formula & case & functional & remark & E$_{ads}$ of the molecule (negative = bound) [eV] \\
\hline
aminated (001) surface of monoclinic HfO$_{2}$ with bridging NH$_{2}$ and OH densities of 3.8 and 3.8 nm⁻², respectively & tricarbonyl(trimethylenemethane)ruthenium adsorbed, surface cell area 1.06 nm² & optB88-vdW//r²SCAN+rVV10 & not checked against measurements; a lower, reacted state exists; the slab has a lower form & -0.70 \\
bare W(110) & (diisopropylamino)silane adsorbed on a full inhibitor layer of butanethiol (bound by BuSH → C4H9S* + ½ H2; 6.1 per nm²), less one molecule per cell,, 1.48 nm² cell & rev-vdW-DF2//r²SCAN+rVV10 & not checked against measurements; the reference layer relaxed to a lower form & -0.46 \\
hydroxylated monoclinic ZrO2(-111), with 4.5 bridging OH per nm², carrying the product of O-H* + MoO2(acac)2 → O-MoO2(acac)* + Hacac & H2 adsorbed, surface cell area 1.33 nm² & r²SCAN+rVV10 & not checked against measurements & -0.18 \\
clean (111) facet of Cu & bis(ethylcyclopentadienyl)ruthenium adsorbed on a full inhibitor layer of butyltrihydroxysilane (bound by Si(nBu)(OH)3 → SiC4H11O3* + ½ H2; 5.4 per nm²), less one molecule per cell,, surface cell area 1.48 nm² & optB88-vdW//r²SCAN+rVV10 & not checked against measurements; the reference layer relaxed to a lower form & -0.77 \\